Nb₂P [Pmma] by r²SCAN => Nb 4d partial density of states at the Fermi level per eV per Nb atom 0.54, P 3p partial density of states at the Fermi level per eV per P atom 0.070
CaLa₂Rh₉ [R3̄m] by r²SCAN => Ca 3d partial density of states at the Fermi level per eV per Ca atom 0.21, La 5d partial density of states at the Fermi level per eV per La atom 0.23, La 4f partial density of states at the Fermi level per eV per La atom 0.044, Rh 4d partial density of states at the Fermi level per eV per Rh atom 1.15
La₂AgSi [Amm2] by r²SCAN => La 5d partial density of states at the Fermi level per eV per La atom 0.86, La 4f partial density of states at the Fermi level per eV per La atom 0.070, Ag 4d partial density of states at the Fermi level per eV per Ag atom 0.051, Si 3p partial density of states at the Fermi level per eV per Si atom 0.24
W₂CrB₂ [P4/mbm] by r²SCAN => W 5d partial density of states at the Fermi level per eV per W atom 0.50, Cr 3d partial density of states at the Fermi level per eV per Cr atom 1.16, B 2p partial density of states at the Fermi level per eV per B atom 0.070